DFT results

| Formula | Space group | Case | Theory | Calculated bandgap energy [eV] |
|---|---|---|---|---|
| Ba3In2As3P | C2 | at 4 GPa | GLLB-SC | 1.9 |